Calculated properties

At the r2SCAN+rVV10 level, MoCl5 adsorbed on a full inhibitor layer of acetylacetone (enol) (bound by Hacac → C5H7O2* + ½ H2; 3.4 per nm²), less one molecule per cell, on bare TiN(100) (1.78 nm² cell) shows a nearest-neighbour distance from the molecule's Cl to surface Ti of 2.45 Å, a z-position of the precursor Mo relative to the top heavy atom of the undisturbed layer of -0.3 Å and an adsorbate net charge from Bader analysis of -1.52 e.